Calculated properties

Task: estimate the r2SCAN+D4+SOC result for BaSiF6 (Fm-3m).
Answer: ΔEf -3.77 eV per atom
In the lab, BaSiF6 (R-3m) shows a formation enthalpy of -677.42 kcal/mol.

Task: estimate the r2SCAN result for Co3Al4 (No. 166).
Answer: ΔEf -0.41 eV per atom